Computed values

Compound & Symmetry & Method & Remark & Enthalpy of formation [eV atom⁻¹] \\
\hline
Ac2 Sn1 Zn1 & Fm$\bar{3}$m & MACE-MPA-0 (machine-learned potential) & - & -0.45 \\
ordered GaSe$_{0.875}$S$_{0.125}$ & P3m1 & SevenNet-0+D3(BJ) (machine-learned potential) & - & -0.59 \\
Hf1 O6 Sr2 Zr1 & Fm$\bar{3}$m & r²SCAN & - & -3.66 \\
InSc5N5Sb & P3m1 & r²SCAN+rVV10 & doubtful: it includes the strain energy of another functional's geometry & -1.45 \\